Simulation summary

PBEsol gives NbSc$_{2}$B$_{6}$ (P6/mmm) an intrinsic resistivity at 300 K of 8 μΩ-cm. HLE17 predicts that Zn$_{2}$CdMgTe$_{4}$ (P$\bar{4}$2m) has a harmonic average of the effective mass of holes over crystal directions of 0.361 m_0.